crystal, space group, system, method, remark, isotropic ¹³C hyperfine coupling a [MHz], axial ¹³C hyperfine coupling b (A∥ = a + 2b) [MHz], net spin on the atom (in its Voronoi cell) [electrons]
4H-SiC, P63mc, "As on Si's site next to Si on C's site, 4H polytype, charge 0, spin 1/2, on the hexagonal site of C and the quasi-cubic site of Si, about Cs symmetry, nucleus: C with 3 Si at 1.87 Å and 1 As at 1.98 Å, 1.98 Å from the atom with the most spin", PBEsol on HSE06 geometries, this charge is never the stable one, 72.6, 8.09, 0.099
diamond (carbon), -, "substitutional zirconium dopant (Zr_C), charge -1, spin 1/2, about D2d symmetry, nucleus: C with 4 C at 1.51 to 1.54 Å, 5.07 Å from the atom with the most spin, mean of 8 alike", PBEsol on HSE06 geometries, -, 5.93, 0.01, 0.002